formula	space group	theory	bare plasma frequency ωpl [eV]	rms band velocity at the Fermi level [×10⁵ m/s]	ρλ [×10⁻¹⁶ Ω m²]	minimum unscreened plasma frequency [eV]	maximum Drude plasma frequency [eV]	product of resistivity and electron mean free path along the most favourable axis [×10⁻¹⁶ Ω m²]
CaSc3Pt4	P4/mmm, #123	r2SCAN	5.78	6.90	10.8	4.88	6.19	9.72